{"compound": "Ga₁.₂₅B₀.₇₅Se₃", "space_group": "Cc", "system": "random substitutional alloy", "method": "r²SCAN", "alloy mixing energy E_mix [meV atom⁻¹]": 38.4, "symmetric Margules parameter W [eV per shared site]": 0.410, "crystallographic density D_x [g cm⁻³]": 4.98, "unit-cell volume increase over the Vegard value [%]": 0.9}
{"compound": "NpBr3", "space_group": "Cmcm", "method": "HSE06", "calculated single-layer band gap [eV]": 3.27}
{"compound": "MnCu₄Sn", "space_group": "F4̄3m", "system": "(100) face, terminated by half a plane of Mn, with 2 Cu beneath", "method": "r²SCAN", "sphere-integrated magnetisation of the outermost manganese atoms [Bohr magnetons]": 4.14}
{"compound": "C₆H₁₂ClCuNO₅", "space_group": "Cc", "system": "(010) face, H-terminated, with Cl, O, CuCH₂, H, OH, N, O, C, C and C₂H₂ beneath, from the bulk band edges", "method": "r2SCAN+rVV10", "ionisation energy [eV]": 6.79}